Computed values

an isolated pair of neutral Hf and Hg atoms, lowest electronic state found, classical scattering by the repulsive part of the potential, Hg striking Hf at rest, by laboratory energy by scalar-relativistic r2SCAN (remark: not checked against measurements) -> stopping cross section due to elastic nuclear collisions at 212 eV 596 eV Å², stopping cross section due to elastic nuclear collisions at 637 eV 1170 eV Å², stopping cross section due to elastic nuclear collisions at 2124 eV 2340 eV Å², stopping cross section due to elastic nuclear collisions at 6371 eV 4130 eV Å²